DFT results

With DFT (r2SCAN), we obtain for cubic ZnCr5Se8 in F-43m a V/N of 21 Å³ per atom.